Computed values

Within HSE, B2Al2NAs3 (C2) is found to have a mean As–neighbor distance (2 nearest neighbors) of 2.129 angstrom.